{"formula": "M-phase (P21/c) HfO2 (100) film with 6 layers of metal ions and vacuum on both sides", "case": "uncapped, biaxial strain: +3%", "xc": "one-shot HSE06 on r2SCAN+rVV10 orbitals and geometries", "remark": "not checked against measurements", "surface energy (mean of both faces, relative to the equally strained crystal) [J/m2]": 1.71, "energy relative to the bulk monoclinic (P21/c) phase without strain [meV per cation]": 587.0, "energy of the equally strained crystal that it was cut from relative to the bulk monoclinic (P21/c) phase without strain [meV per cation]": 74.8}
{"formula": "M-phase (P21/c) ZrO2 (111) film with 5 layers of metal ions and vacuum on both sides", "case": "H2O adsorbed on both faces, 1 per 49 Å² on each", "xc": "LDA on r2SCAN+rVV10 geometries", "remark": "the same calculation in r2SCAN+rVV10 missed its lab check", "surface energy (mean of both faces, relative to the crystal and free H2O at 0 K) [J/m2]": 0.88, "energy change from the bare film (per H2O taken up, negative if favorable) [eV]": -1.981}